Calculated properties

1. Ca3Sn2Cu2As4 (space group P-3m1): DFT-PBEsol bulk elastic modulus 51 GPa
2. TlNaCdSnS4 (space group I-4): DFT-PBEsol bulk elastic modulus 29 GPa
3. CrCu2ScN (space group P4/mmm): DFT-r2SCAN (remark: doubtful) bulk elastic modulus 123 GPa
4. K2Ca2AsP (space group P-4m2): DFT-PBEsol bulk elastic modulus 31 GPa
5. NbMoAl (space group Imma): DFT-PBEsol bulk elastic modulus 192 GPa
6. InBi (space group F-43m): DFT-r2SCAN bulk elastic modulus 36 GPa
7. Ba3MgO4 (space group R-3c): rigid-ion Morse (force field) bulk elastic modulus 59 GPa
8. TaNi6In (space group P4/mmm): DFT-PBEsol bulk elastic modulus 208 GPa
9. Mg4IrAuSn2 (space group P-6m2): PET-OMAD-S (machine-learned potential) bulk elastic modulus 81 GPa
10. CsCl-type RuAl: PET-OMAD-S (machine-learned potential) bulk elastic modulus 205 GPa [measured: bulk modulus = 208 GPa]
11. Ba2Al3Ag (space group R-3m): SevenNet-l3i5 (machine-learned potential) bulk elastic modulus 42 GPa
12. BeCuAgGeSe4 (space group I-4): PET-OMat-S (machine-learned potential) bulk elastic modulus 58 GPa
13. Fe3TiSi2 (space group P-3m1): DFT-r2SCAN bulk elastic modulus 257 GPa
14. NbRhCo4 (space group F-43m): DFT-PBEsol bulk elastic modulus 240 GPa
15. Zr2Ti2BiSb (space group I4mm): PET-OMAD-S (machine-learned potential) bulk elastic modulus 108 GPa
16. BeCuAgSnTe4 (space group I-4): DFT-PBEsol bulk elastic modulus 52 GPa